ScTi$_3$N$_4$ (R-3m), spin-orbit: if heavy by isotropic Eliashberg theory in r2SCAN => superconducting critical temperature T$_c$ from the isotropic Eliashberg equations 6.0 K
Ta$_2$Nb$_3$Mo$_2$ (I4mm), spin-orbit: if heavy by Eliashberg theory (on r2SCAN's linear response, with PBEsol's spin-orbit correction) => superconducting critical temperature T$_c$ from the isotropic Eliashberg equations 5.2 K, anisotropic Migdal–Eliashberg critical temperature T$_c$ (r²SCAN, SOC-corrected where applicable) 5.5 K, λ$_e$-ph 0.74, α²F-weighted log-average phonon energy from r2SCAN, including any correction for SOC 15.5 meV, γ (r2SCAN, with SOC correction if any) 27.91 mJ/(mol K²), intrinsic London penetration depth from r²SCAN, with any correction for spin-orbit coupling 37 nm
LaScSi$_3$ (Cmcm) by isotropic Eliashberg theory in r2SCAN => superconducting critical temperature T$_c$ from the isotropic Eliashberg equations 0.2 K
Sc$_2$InS$_4$ (Fd-3m) by isotropic Eliashberg theory in r2SCAN => superconducting critical temperature T$_c$ from the isotropic Eliashberg equations 7.5 K
YMoN$_2$ (Pnma) by isotropic Eliashberg theory in r2SCAN => superconducting critical temperature T$_c$ from the isotropic Eliashberg equations 0.0 K
BaNb5O8 (P4/m) by isotropic Eliashberg theory in r2SCAN => superconducting critical temperature T$_c$ from the isotropic Eliashberg equations 0.3 K
CaTa$_2$Al$_4$ (I4/mmm), spin-orbit: if heavy by Eliashberg theory (on r2SCAN's linear response, with PBEsol's spin-orbit correction) => superconducting critical temperature T$_c$ from the isotropic Eliashberg equations 0.1 K, anisotropic Migdal–Eliashberg critical temperature T$_c$ (r²SCAN, SOC-corrected where applicable) 0.2 K, λ$_e$-ph 0.36, α²F-weighted log-average phonon energy from r2SCAN, including any correction for SOC 20.0 meV, γ (r2SCAN, with SOC correction if any) 11.76 mJ/(mol K²), intrinsic London penetration depth from r²SCAN, with any correction for spin-orbit coupling 58 nm
Tm$_6$RuZn$_5$ (Cmmm) by isotropic Eliashberg theory in r2SCAN => superconducting critical temperature T$_c$ from the isotropic Eliashberg equations 0.2 K
NdB (Cmcm) by isotropic Eliashberg theory in r2SCAN => superconducting critical temperature T$_c$ from the isotropic Eliashberg equations 1.1 K
ScTa$_2$Al$_4$ (I4/mmm), spin-orbit: if heavy by Eliashberg theory (on r2SCAN's linear response, with PBEsol's spin-orbit correction) => superconducting critical temperature T$_c$ from the isotropic Eliashberg equations 0.0 K, anisotropic Migdal–Eliashberg critical temperature T$_c$ (r²SCAN, SOC-corrected where applicable) 0.0 K, λ$_e$-ph 0.26, α²F-weighted log-average phonon energy from r2SCAN, including any correction for SOC 19.9 meV, γ (r2SCAN, with SOC correction if any) 7.25 mJ/(mol K²), electron–phonon coupling constant times mean square phonon energy (r2SCAN, including any spin–orbit correction) 152 meV²
Sc3SiSe2 (Immm), spin-orbit: if heavy by isotropic Eliashberg theory in r2SCAN => superconducting critical temperature T$_c$ from the isotropic Eliashberg equations 0.0 K
Pr$_2$Ni$_2$In (P4/mbm) by isotropic Eliashberg theory in r2SCAN => superconducting critical temperature T$_c$ from the isotropic Eliashberg equations 1.0 K
Mo$_7$Tc (P4/mmm) by isotropic Eliashberg theory in PBEsol => superconducting critical temperature T$_c$ from the isotropic Eliashberg equations 10.1 K
PrPdSn (P-62m) by isotropic Eliashberg theory in r2SCAN => superconducting critical temperature T$_c$ from the isotropic Eliashberg equations 0.0 K
Ni$_3$Sn$_7$ (Im-3m) by isotropic Eliashberg theory in PBEsol => superconducting critical temperature T$_c$ from the isotropic Eliashberg equations 2.0 K
DySe (Fm-3m) by isotropic Eliashberg theory in PBEsol => superconducting critical temperature T$_c$ from the isotropic Eliashberg equations 3.1 K
hafnium indium carbide MAX phase by isotropic Eliashberg theory in r2SCAN => superconducting critical temperature T$_c$ from the isotropic Eliashberg equations 0.0 K
MgAg3 (I4/mmm) by isotropic Eliashberg theory in r2SCAN => superconducting critical temperature T$_c$ from the isotropic Eliashberg equations 0.0 K
Zr$_3$Mo$_3$P$_2$N (P-62m) by isotropic Eliashberg theory in r2SCAN => superconducting critical temperature T$_c$ from the isotropic Eliashberg equations 0.7 K
vanadium aluminum carbide MAX phase by isotropic Eliashberg theory in r2SCAN => superconducting critical temperature T$_c$ from the isotropic Eliashberg equations 0.2 K
indium(I) sulfide (P-3m1) by isotropic Eliashberg theory in r2SCAN => superconducting critical temperature T$_c$ from the isotropic Eliashberg equations 6.9 K
Sc$_3$Ge$_7$ (Cmmm) by isotropic Eliashberg theory in r2SCAN => superconducting critical temperature T$_c$ from the isotropic Eliashberg equations 1.4 K
Ti$_2$TcAl (Fm-3m) by isotropic Eliashberg theory in r2SCAN => superconducting critical temperature T$_c$ from the isotropic Eliashberg equations 0.0 K
Ti10Ga3Sb3 (Fmm2) by isotropic Eliashberg theory in PBEsol => superconducting critical temperature T$_c$ from the isotropic Eliashberg equations 0.1 K